First-principles data

## H/Ru(0001) (1 ML, fcc hollow), surface Ru atom (bonded to 2 H and 9 Ru, and to O of the adsorbate; level with the adsorbate-free surface's top heavy atom; one of 3 alike) beside reacted RuO4 (turned into HO4Ru (with H from the slab, on Ru)), adsorption density 0.99 nm⁻²
r²SCAN ΔSCF on r²SCAN+rVV10 geometries results
remark: its lab check passed, but had no case like this; other products may be lower
core-level Ru 3d5/2 binding energy (from the Fermi level, calibrated to one measured line): 279.92 eV
core-level Ru 3d5/2 binding-energy shift (relative to the substrate's own line): -0.07 eV
initial-state part of the Ru 3d5/2 shift (relative to the substrate's own line): 0.00 eV
final-state (screening) part of the Ru 3d5/2 shift (relative to the substrate's own line): -0.07 eV

## RuAl(110) (clean surface), surface Ru atom (bonded to H, 6 Al and 4 Ru; level with the adsorbate-free surface's top heavy atom) beside reacted RuCp2 (split into C10H9Ru (on Al and Ru) and H (on Ru)), adsorption density 1.00 nm⁻²
PBEsol ΔSCF on r²SCAN+rVV10 geometries results
remark: its lab check passed, but had no case like this; its calibration, in a metal, may not carry over; other products may be lower
core-level Ru 3d5/2 binding energy (from the Fermi level, calibrated to one measured line): 278.61 eV

## a-Si₃N₄ surface at coverages of 4.3 nm⁻² for NH₂ and 4.3 nm⁻² for NH, Ru atom (bonded to 4 O, and to N of the surface) of intact adsorbed RuO4, adsorption density 0.86 nm⁻²
r²SCAN ΔSCF on r²SCAN+rVV10 geometries results
remark: its lab check passed, but had no case like this; one small patch, and a learned potential made the glass; the surface is metastable, as it has a lower form; its calibration, in a metal, may not carry over; a bond of the surface opens; less sure, as electrons probably drifted into a level that the hole pulls down; functionals disagree widely; less sure for a transition metal in a compound
core-level Ru 3d5/2 binding energy (from the vacuum level of the adsorbate-free surface, calibrated to one measured line): 288.30 eV

## α-cristobalite SiO2(101) with 4.9 single silanols per nm², Ru atom (in a molecule with no bond to the surface; bonded to 10 C) of intact adsorbed (2,4-dimethylpentadienyl)(ethylcyclopentadienyl)ruthenium, coverage 0.61 per nm²
PBEsol ΔSCF on r²SCAN+rVV10 geometries results
remark: its lab check passed, but had no case like this; its calibration, in a metal, may not carry over; less sure for a transition metal in a compound
core-level Ru 3d5/2 binding energy (from the vacuum level of the adsorbate-free surface, calibrated to one measured line): 285.87 eV

## hydroxylated monoclinic HfO₂ (1̄11) facet with 2.3 terminal OH and 2.3 μ-OH groups per nm², Ru atom (bonded to 7 C) of intact adsorbed tricarbonyl(1,3-cyclohexadiene)ruthenium, adsorption density 0.76 nm⁻²
HSE06 ΔSCF on r²SCAN+rVV10 geometries results
remark: its lab check passed, but had no case like this; its calibration, in a metal, may not carry over; less sure for a transition metal in a compound
core-level Ru 3d5/2 binding energy (from the vacuum level of the adsorbate-free surface, calibrated to one measured line): 287.09 eV